Calculated properties

a-In–Ga–Zn–O with cation ratio In:Ga:Zn = 2:3:1, O atom (bonded to 1 In and 2 Ga; 3.94 Å from the defect) at an O vacancy (charge +2; the missing O was bonded to 2 In and 2 Zn; nearest metals In at 1.8 Å, Zn at 2.0 Å, Zn at 2.3 Å, In at 3.0 Å and Ga at 3.3 Å)
functional: LAK on r2SCAN geometries
remark: such values missed their lab check; a learned potential made the glass; the sign means little, as η is near 1
¹⁷O NMR quadrupolar coupling parameter C_Q: 3.83 MHz

bixbyite-phase Y2O3(111) after hydroxylation, with 3.1 OH/nm² in bridging positions, surface Y atom (bonded to 6 O, and to Cl of the adsorbate; 1.5 Å below the adsorbate-free surface's top heavy atom; one of 4 alike) beside reacted HfCl4 (split into Cl3Hf (on O and Y) and Cl (on Y)), coverage = 0.52/nm2
functional: HSE06 ΔSCF on r2SCAN+rVV10 geometries
remark: its lab check passed, but had no case like this; other products may be lower; less sure for a transition metal in a compound
Y 3d5/2 binding energy shift relative to the substrate peak: 0.44 eV

a-In–Ga–Zn–O with cation ratio In:Ga:Zn = 5:1:3, O atom (neighbours Ga at 1.81 Å (which has 4 O), In at 2.10 Å (5 O), In at 2.16 Å (6 O)), melt-quench model no. 5, without defects
functional: LAK ΔSCF on r2SCAN geometries
remark: not checked against measurements; a learned potential made the glass
XPS chemical shift ΔE_b of the O 1s level relative to its mean in the defect-free film: 0.20 eV

wurtzite-phase Al0.86B0.14N(0001) film with top and bottom WSi2(110) electrodes shorted together, 8 cation planes thick, ordered alloy with zigzag chains of the rarer cation, tetragonal WSi2 strained to fit the film, single domain
functional: r2SCAN+rVV10
remark: not checked against measurements
avg. out-of-plane polar cation–anion offset (bulk): 0.56 Å

aqueous Si-O hydrolysis of Si(OH)3-OPO(OH)2 with NH3 as helper (cluster model of phosphosilicate glass), explicit solvation by 3 further H2O, 1 mol dm⁻³ etchant, by an associative mechanism
functional: ωB97M-V/C-PCM//B3LYP-D4
remark: this method missed its lab check
overall free-energy barrier ΔG‡ (25 °C, largest climb from the reactants or any earlier minimum): 44.3 kJ/mol
log10(k_Eyring/s⁻¹) per bond at 25 °C with 1 mol/L etchant: 5.0

zinc-blende ZnS (F-43m), Al-Ag pair (AlZn–AgZn), charge 0, atom: S with 1 Al at 2.23 Å, 2 Zn at 2.34 Å and 1 Ag at 2.51 Å, 2.2 Å from the defect
functional: HSE06 ΔSCF on r2SCAN geometries
remark: such values missed their lab check, which had only other elements
S 2p BE shift vs. pristine crystal: 0.06 eV

HfSSe/HfS2 stack with the upper layer slid 5/12 of the long diagonal away from AbC CbA stacking, HfSSe uppermost in S-Hf-Se order from the bottom, sites lettered from the bottom, anions upper-case, strained to a shared lattice, AbC AcB at 1/3
functional: r2SCAN+rVV10
remark: not checked against measurements
energy difference relative to the AbC AcB stacking configuration: 6.63 meV per unit cell
interlayer distance between facing atomic planes: 3.138 Å
electrostatic potential difference (vacuum above minus vacuum below): -16.0 mV

zinc-blende SiGe (F-43m), O-P pair (O_i–P_Ge), an ordered alloy, charge +1, Cs symmetry, local vibrational mode: the 5th highest of 7
functional: DFT-r2SCAN
harmonic frequency ω: 430 cm⁻¹
harmonic LVM frequency ω with one ³⁰Si instead of ²⁸Si at a distance of 1.60 Å from the defect O atom: 426 cm⁻¹

α-cristobalite SiO2(101) slab with 4.9 single Si–OH groups per square nanometer of surface, reaction O-SnCl3* + H2O → O-SnCl2(OH)* + HCl (co-reactant's ligand exchange; following O-H* + SnCl4 → O-SnCl3* + HCl; the grafted Sn is bonded to one O of the surface), A_cell = 1.63 nm²
functional: r2SCAN+rVV10
saddle-point distance R(Sn···O) of the bond formed in the reaction: 1.97 Å
saddle-point distance R(H···O) of the bond formed in the reaction: 1.00 Å
saddle-point distance R(H···Cl) of the bond formed in the reaction: 1.38 Å
transition-state O-H bond length, shorter of the two bonds broken: 1.49 Å
interatomic O-H distance at the TS for the longer of two bonds that break: 1.61 Å
TS bond length of the scissile Sn-Cl bond: 3.39 Å

the reaction AlH(acac)* → AlH* + acac* on Al-terminated Ni2Al3(10-11), acac: acetylacetonate
functional: r2SCAN+rVV10//rev-vdW-DF2
remark: the same calculation in rev-vdW-DF2 missed its lab check
E_TS − E_IS, with the adsorbed reactant as initial state: 1.14 eV

monoclinic ZrO2, C-C pair (CO–CO), charge +1, spin 1/2, on the O site with 3 Zr at a mean 2.09 Å and the O site with 3 Zr at a mean 2.09 Å, about C1 symmetry, nucleus: C with 1 C at 1.29 Å and 3 Zr at 2.33 to 2.67 Å, part of the defect and with the most spin
functional: PBEsol on HSE06 geometries
isotropic ¹³C hyperfine coupling constant: 1.89 MHz
b(¹³C) (where A∥ = a + 2b): 16.1 MHz
spin density integrated over the atom's Voronoi cell: 0.213 electrons

La2Si2O7 in the amorphous state, reaction Si-O + CH3OH → Si-OCH3 + H-O of one molecule with one Si-O bond, bare site, typical 1.64 Å Si–O bond with attacked Si (4 O) and leaving O (1 Si, 2 La, angles to the bond 86°, 165°)
functional: r2SCAN+rVV10
remark: a learned potential made the glass
net Bader charge of the silicon atom under attack: 3.21 e
Bader effective charge of the departing O atom: -1.55 e

H-terminated Si(100)-(2×1) (one H per dimer atom), those unreacted Si-H bonds that were held in place (7 per cell) around the step Si-H* + B2H6 → Si-B2H5* + H2, 1.2 nm² per periodic cell
functional: finite-field PBEsol
remark: not checked against measurements; each bond is taken as a local mode
summed IR stretch intensity (before the step, E ⊥ surface): 95 km/mol

amorphous SrTiO3, reaction Ti-O + H2 → Ti-H + H-O of one molecule with one Ti-O bond, at one 1.98 Å bond picked for a low transition state, with the attacked Ti bonded to 5 O, and the leaving O to 3 Ti and 1 Sr at angles of 96°, 107° and 156° to the bond
functional: r2SCAN+rVV10
remark: not checked against measurements; a learned potential made the glass; other bonds change too; the search is unsure in glasses with a metal
initial-state energy (molecule next to the bond) referenced to the free gas and the bare glass: 0.30 eV

insertion channel of the gas-phase SiF2 + RhH(CO)4 reaction leading to Rh(SiHF2)(CO)4
functional: ωB97X-D3(BJ)
R_Rh–H (reacting bond in reactant 1): 1.58 Å
BO_Mayer(Rh–H) of the reacting bond in reactant 1: 0.78
q_Hirshfeld(Rh) in the first reactant: 0.16 e

H2PO4⁻-induced Si–N scission of Si(OSiH3)(NH2)2-NHSiH3 (SiON cluster model) in water, explicit solvation by 3 further H2O, 1 mol dm⁻³ etchant, by an associative mechanism
functional: ωB97M-V/C-PCM//B3LYP-D4
remark: this method missed its lab check; ωB97M-V's Si-N barriers are far below those from measured etch rates
overall free-energy barrier ΔG‡ (25 °C, largest climb from the reactants or any earlier minimum): 42.7 kJ/mol
log10(k_Eyring/s⁻¹) per bond at 25 °C with 1 mol/L etchant: 5.3

reaction Cu(hfac)(cod)* → Cu(cod)* + hfac* on Al-terminated θ-CuAl2(001) precovered with 1.6 hfac per nm², 1.83 nm² cell, cod: 1,5-cyclooctadiene, hfac: hexafluoroacetylacetonate
functional: optB88-vdW//rev-vdW-DF2
remark: the same calculation in rev-vdW-DF2 missed its lab check on clean surfaces' barriers; the barrier may be far too high, as the path may not begin at the reactant's lowest pose; the surface itself rearranges; the layer rearranges into a higher form than its reference, and a lower one may exist
E_TS relative to the gas-phase reactant: -2.00 eV

transition state for gas-phase ligand exchange between BBr3 and BCl3 to give BBr2Cl and BBrCl2, singlet channel, step 1 out of 2
functional: ωB97X-D3(BJ)
B–Br separation for the bond created by the reaction: 2.39 Å
Mayer bond order of the B–Br bond formed in the reaction: 0.52

a free-standing (-111) film of 6 cation layers cut from monoclinic (P21/c) ZrO2, bare, doped with 1 Ta for Zr and 1 N for O per 44 Å² cell, dopants in the middle layers
functional: one-shot HSE06 on r2SCAN+rVV10 orbitals and geometries
remark: not checked against measurements; the k-mesh can miss a band edge
ionisation energy on the higher-vacuum-level side: 7.45 eV
lower of the two faces' vacuum levels minus the valence band edge energy: 7.33 eV
electron affinity χ on the side with the higher vacuum level: 2.67 eV
electron affinity of the surface with the lower vacuum level: 2.54 eV
calculated VBM–CBM gap (counting any surface states): 4.79 eV

clean GaAs(110), Si atom (in Cl5Si2; bonded to 3 Cl and Si) of reacted Si2Cl6 (split into Cl5Si2 (on As) and Cl (on Ga)), coverage = 0.74/nm2
functional: r2SCAN on r2SCAN+rVV10 geometries
remark: other products may be lower
Bader atomic charge q(Si) in the electronic ground state: 2.04 e
Bader atomic charge q(Si) in the core-hole final state, hole charge counted: 1.36 e
adsorbate's uptake of Bader electrons in response to core ionisation (overstates the charge transfer): 0.40

HfSiO4 in the amorphous state, reaction Si-O + H2S → Si-SH + H-O of one molecule with one Si-O bond, 1.63 Å Si–O bond, the one site taken for a low TS, attacked Si neighbours 4 O, leaving O neighbours 1 Si and 1 Hf, 121° to the bond, FS
functional: r2SCAN+rVV10
remark: a learned potential made the glass; other bonds change too
Si(attacked)–O(leaving) distance: 3.24 Å
separation between the Si under attack and the incoming molecule's S: 2.15 Å
d(S_molecule–H_transferred): 3.74 Å
O···H distance (leaving atom to transferred atom): 0.97 Å

an O vacancy in amorphous In-Ga-Zn oxide (In:Ga:Zn = 1:1:4), 156-atom sample no. 4, Fermi level at the conduction band minimum, against ½O2
functional: DFT-r2SCAN
remark: a learned potential made the glass; not checked against measurements
lowest defect formation energy over all sites, charge state +2: 2.20 eV

TiSi (Pnma), Nb migration by the vacancy mechanism, on Ti's site, paired with a vacancy of Ti, axes b < c < a
functional: PBEsol on r2SCAN geometries
remark: the same calculation in r2SCAN missed its lab check
diffusion activation energy at constant vacancy concentration: 3.78 eV

monoclinic HfO2 (P21/c), La on Hf's site next to Sc on Hf's site, charge -1, spin 1/2, about C1 symmetry, nucleus: La with 7 O at 2.23 to 2.47 Å, part of the defect, 2.35 Å from the atom with the most spin
functional: DFT-HSE06
remark: this charge is never the stable one; the isotropic part lacks core polarization
lanthanum-139 principal hyperfine constant closest to zero: 107 MHz
intermediate-magnitude principal value of the ¹³⁹La hyperfine tensor: 108 MHz
largest-magnitude principal value of the ¹³⁹La hyperfine tensor: 222 MHz